DFT results

free-standing HfO₂ slab (parent phase: monoclinic P21/c, orientation: (1̄11), cation layers: 3), with 4 × (O replaced by 2 F) on each face per 44 Å² cell; r2SCAN+rVV10 (remark: not checked against measurements); surface stress along the cell's 6.69 Å edge (positive if tensile) -0.03 N/m; surface stress perpendicular to the cell's 6.69 Å edge (positive if tensile) -0.99 N/m; magnitude of the shear surface stress along the cell's 6.69 Å edge 0.78 N/m